DFT results

crystal, system, theory, remark, result
"Mn–Mo pair (neutral atoms, isolated)", "lowest-energy electronic solution found, vs. two non-interacting atoms", scalar-relativistic Hartree-Fock, not checked against measurements, interaction energy (0.6 Å apart) 969.5 eV; interaction energy (0.7 Å apart) 533.6 eV; interaction energy (0.8 Å apart) 297.1 eV; interaction energy (0.9 Å apart) 172.3 eV; interaction energy (1 Å apart) 104.1 eV; interaction energy (1.1 Å apart) 65.35 eV
isolated He⁰–He⁰ atom pair, "lowest-energy electronic solution found, vs. two non-interacting atoms", scalar-relativistic MP2, the same calculation in r2SCAN missed its lab check on noble gases' repulsion below 80 eV, interaction energy (1.3 Å apart) 1.154 eV; interaction energy (1.4 Å apart) 0.754 eV; interaction energy (1.5 Å apart) 0.490 eV; interaction energy (1.6 Å apart) 0.316 eV; interaction energy (1.8 Å apart) 0.128 eV; interaction energy (2 Å apart) 0.050 eV
an isolated pair of neutral Kr and Ba atoms, "lowest electronic state found, relative to the separate atoms", scalar-relativistic LDA, not checked against measurements, interaction energy (1.4 Å apart) 64.01 eV; interaction energy (1.5 Å apart) 46.20 eV; interaction energy (1.6 Å apart) 32.94 eV; interaction energy (1.8 Å apart) 16.80 eV; interaction energy (2 Å apart) 8.509 eV; interaction energy (2.2 Å apart) 4.199 eV
an isolated pair of neutral C and Ir atoms, "lowest electronic state found, relative to the separate atoms", scalar-relativistic ωB97M-V, not checked against measurements, interaction energy (0.5 Å apart) 705.7 eV; interaction energy (0.6 Å apart) 392.3 eV; interaction energy (0.7 Å apart) 220.8 eV
an isolated pair of neutral Li and Tl atoms, "lowest electronic state found, relative to the separate atoms", scalar-relativistic r2SCAN, not checked against measurements, interaction energy (0.125 Å apart) 9963.4 eV; interaction energy (0.15 Å apart) 7068.9 eV; interaction energy (0.2 Å apart) 3926.3 eV; interaction energy (0.25 Å apart) 2427.2 eV; interaction energy (0.3 Å apart) 1608.3 eV; interaction energy (0.35 Å apart) 1106.4 eV
an isolated pair of neutral Fe and Cs atoms, "lowest electronic state found, relative to the separate atoms", scalar-relativistic CCSD(T), not checked against measurements, interaction energy (0.9 Å apart) 256.6 eV; interaction energy (1 Å apart) 158.6 eV; interaction energy (1.1 Å apart) 100.9 eV; interaction energy (1.2 Å apart) 66.29 eV; interaction energy (1.3 Å apart) 43.01 eV; interaction energy (1.4 Å apart) 28.12 eV
"Mg–In pair (neutral atoms, isolated)", "lowest-energy electronic solution found, vs. two non-interacting atoms", scalar-relativistic PBE0, not checked against measurements, interaction energy (0.5 Å apart) 1125.3 eV; interaction energy (0.6 Å apart) 644.4 eV; interaction energy (0.7 Å apart) 396.5 eV; interaction energy (0.8 Å apart) 256.5 eV; interaction energy (0.9 Å apart) 164.0 eV; interaction energy (1 Å apart) 103.5 eV
"Ir–Hg pair (neutral atoms, isolated)", "lowest-energy electronic solution found, vs. two non-interacting atoms", scalar-relativistic Hartree-Fock, not checked against measurements, interaction energy (0.45 Å apart) 8075.9 eV; interaction energy (0.5 Å apart) 5594.9 eV; interaction energy (0.6 Å apart) 2893.9 eV; interaction energy (0.7 Å apart) 1615.6 eV; interaction energy (0.8 Å apart) 941.6 eV; interaction energy (0.9 Å apart) 567.0 eV
"Zr–Rh pair (neutral atoms, isolated)", "lowest-energy electronic solution found, vs. two non-interacting atoms", scalar-relativistic PBE0, not checked against measurements, interaction energy (0.7 Å apart) 878.4 eV; interaction energy (0.8 Å apart) 522.3 eV; interaction energy (0.9 Å apart) 306.5 eV; interaction energy (1 Å apart) 180.8 eV; interaction energy (1.1 Å apart) 107.3 eV; interaction energy (1.2 Å apart) 63.27 eV
an isolated pair of neutral Cu and Se atoms, "lowest electronic state found, relative to the separate atoms", scalar-relativistic r2SCAN, not checked against measurements, interaction energy (0.25 Å apart) 10061.2 eV; interaction energy (0.3 Å apart) 6642.9 eV; interaction energy (0.35 Å apart) 4391.3 eV; interaction energy (0.4 Å apart) 2998.7 eV; interaction energy (0.45 Å apart) 2133.3 eV; interaction energy (0.5 Å apart) 1560.9 eV
"Al–Se pair (neutral atoms, isolated)", "lowest-energy electronic solution found, vs. two non-interacting atoms", scalar-relativistic CCSD(T), not checked against measurements, interaction energy (1.2 Å apart) 33.55 eV; interaction energy (1.3 Å apart) 21.65 eV; interaction energy (1.4 Å apart) 13.12 eV; interaction energy (1.5 Å apart) 7.086 eV; interaction energy (1.6 Å apart) 2.926 eV; interaction energy (1.8 Å apart) -1.628 eV
"C–Cu pair (neutral atoms, isolated)", "lowest-energy electronic solution found, vs. two non-interacting atoms", scalar-relativistic CCSD(T), not checked against measurements, interaction energy (0.125 Å apart) 8462.2 eV; interaction energy (0.15 Å apart) 6128.3 eV; interaction energy (0.2 Å apart) 3474.4 eV; interaction energy (0.25 Å apart) 2137.1 eV; interaction energy (0.3 Å apart) 1409.0 eV; interaction energy (0.35 Å apart) 980.9 eV
"Ca–Sb pair (neutral atoms, isolated)", "lowest-energy electronic solution found, vs. two non-interacting atoms", scalar-relativistic ωB97M-V, not checked against measurements, interaction energy (1.2 Å apart) 81.26 eV; interaction energy (1.3 Å apart) 55.89 eV; interaction energy (1.4 Å apart) 38.12 eV; interaction energy (1.5 Å apart) 26.15 eV; interaction energy (1.6 Å apart) 18.08 eV; interaction energy (1.8 Å apart) 8.675 eV
"Si–Ti pair (neutral atoms, isolated)", "lowest-energy electronic solution found, vs. two non-interacting atoms", scalar-relativistic r2SCAN, not checked against measurements, interaction energy (0.45 Å apart) 922.6 eV; interaction energy (0.5 Å apart) 685.2 eV; interaction energy (0.6 Å apart) 409.1 eV; interaction energy (0.7 Å apart) 265.3 eV
"Ge–Os pair (neutral atoms, isolated)", "lowest-energy electronic solution found, vs. two non-interacting atoms", scalar-relativistic Hartree-Fock, "not checked against measurements; lacks spin-orbit coupling, which matters here", interaction energy (1.6 Å apart) 12.15 eV; interaction energy (1.8 Å apart) 3.775 eV; interaction energy (2 Å apart) 0.316 eV
an isolated pair of neutral Si and Cu atoms, "lowest electronic state found, relative to the separate atoms", scalar-relativistic LDA, not checked against measurements, interaction energy (0.5 Å apart) 784.3 eV; interaction energy (0.6 Å apart) 454.2 eV; interaction energy (0.7 Å apart) 265.6 eV; interaction energy (0.8 Å apart) 151.3 eV; interaction energy (0.9 Å apart) 87.89 eV; interaction energy (1 Å apart) 52.46 eV